Simulation summary

O interstitial defect in the vicinity of the monoclinic HfO₂(001)/a-SiO₂ interface, 5.1 Å into the monoclinic HfO2 from interface 2, bonded to 3 Hf + 1 O at charge +2, bonded to 3 Hf at charge -2 by TASK (remark: one site in one model; the defect moves or rebonds away from this site; not converged with the cell's size; the same calculation in HSE06 missed its lab check) → trap energy above the monoclinic HfO₂ valence band, +2/0 transition 0.31 eV